First-principles data

r²SCAN run on Zr2Ir3PtCu2 (space group Cmmm) finished: ρ_calc = 14.80 g/cm^3, formation energy with respect to competing phases = 14 meV per atom, E_coh per atom = 6.47 eV atom⁻¹, DOS at the Fermi level = 0.32 per eV per atom
r²SCAN+U run on VOF (vanadium(III) oxyfluoride) (space group P41212) finished: ρ_calc = 4.33 g/cm^3, formation energy with respect to competing phases = 6 meV per atom [experimental value: VOF (rutile, P42/mnm): density = 4.41 g/cm³ (X-ray density, X-ray cell)]